Crystal; Space group; Case; Theory; Result
NaMn₂P₂; P3̄m1; -; r2SCAN meta-GGA; "shear modulus 22 GPa; Young's modulus 57 GPa"
Y2Cu3O6; P6/mmm; -; r2SCAN+U; "density 4.21 g/cm³; energy above competing phases 738 meV/atom"
NiAs-type CrSe; P63/mmc; (20-23) surface; r2SCAN+rVV10; work function 4.2 eV
HfCrSn₂; Cmcm; -; r2SCAN meta-GGA; "largest atomic moment 3.79 μB; magnetisation 0.00 T; size of the spin polarisation at Fermi level 0.00 %; lead of parallel spins over the best other order -70 meV per magnetic atom"